Simulation summary

When the reaction S-S + HBr → S-Br + H-S of one molecule with one S-S bond in amorphous GeS₂ network (at one 2.06 Å bond picked for a low transition state, with the attacked S bonded to 1 S and 1 Ge, and the leaving S to 2 S at an angle of 107° to the bond, at the transition state) is calculated with r²SCAN+rVV10 (remark: a learned potential made the glass; the highest of 3 saddles; a higher saddle may lie on the way), the net Bader charge of the sulfur atom under attack is -0.26 e, the Bader charge of the leaving sulfur is 0.22 e, the Bader charge q of the Br from the incoming molecule is -0.55 e and the Bader charge on the transferred H atom is 0.17 e.